r2SCAN run on CoPd2 [I4/mmm] finished: mean atomic volume = 13.8 Å3/atom
r2SCAN run on Hf₇Nb₂N₉ [No. 107], neutral V_N center, μ_N at the N-rich limit finished: defect formation energy = 0.15 eV
r2SCAN+rVV10 run on MgIn2SnAs4 [I-42m], (110) surface finished: surface energy γ = 0.74 J m-2
r2SCAN+rVV10 run on ZnBe₃Se₄ [No. 121] finished: ΔEf = -0.90 eV/atom
r2SCAN run on LiYGe [No. 189] finished: mean atomic volume = 20.5 Å3/atom
derived from the study of a defect (r2SCAN, against HSE06's band edges), and from the study of self-trapping (r2SCAN, with the carrier's self-interaction removed) run on Ac₃AlO₆ [No. 36] finished: energy change on substituting a proton for a hole = -1.60 eV
r2SCAN run on Ag₂₄TaO₄(PO₄)₇ [No. 197], (100) surface plane finished: surface energy γ = 0.50 J m-2
r2SCAN run on Pd₅Pb₃ [No. 51] finished: mean atomic volume = 19.0 Å3/atom
r2SCAN run on SrB₂O₃F₂ [No. 157] finished: magnetization M = 0.00 μB/atom
r2SCAN run on CuAu₆Ga₂ [No. 189] finished: ΔEf = -0.07 eV/atom
r2SCAN+rVV10 run on Li₂Rh₃Sn [No. 164], (011̄1) surface plane finished: surface energy γ = 1.79 J m-2
r2SCAN run on Ba₅Ge₂Te₂ [No. 64] finished: mean atomic volume = 38.9 Å3/atom
HSE06 run on Nd₃YAl₄O₁₂ [No. 167] finished: mean atomic volume = 10.4 Å3/atom
r2SCAN+rVV10 run on ordered In₀.₅Ga₀.₅As [No. 29], (320) surface plane finished: surface energy γ = 0.72 J m-2
r2SCAN+rVV10 run on ordered Hg₀.₂₅Zn₀.₇₅O [No. 5] finished: density = 7.43 g/cm³, signed distance to the hull of all other phases (positive above) = 52 meV per atom, cohesive energy Ec = 3.43 eV/atom
HSE06 run on NaCaHO [No. 6] finished: computed bandgap energy = 4.89 eV
r2SCAN run on TaMo₅N₉ [No. 8], (133̄) surface plane finished: surface energy γ = 2.23 J m-2
r2SCAN+rVV10 run on K₂BiTeS [No. 2] finished: mean atomic volume = 36.7 Å3/atom
r2SCAN+rVV10 run on Cs4Bi2O5 [P-1] finished: shear modulus of elasticity = 11 GPa, modulus of elasticity in tension = 29 GPa
r2SCAN run on Sr₆SnO₈ [No. 225], (311) surface plane finished: surface energy γ = 1.12 J m-2
r2SCAN+U run on Ag₂Ni₃O₆ [No. 12], (001) surface plane, on: cation finished: Ead of NH₃ on a metal(loid) cation = -1.12 eV
HSEsol run on Al₂GeO₅ [No. 15] finished: computed bandgap energy = 6.43 eV
r2SCAN+rVV10 run on Sn₃Se [No. 25], (111) surface plane finished: surface energy γ = 0.55 J m-2
r2SCAN run on Sc₆Ta₂C₇ [No. 12], (223̄) surface plane finished: WF = 3.90 eV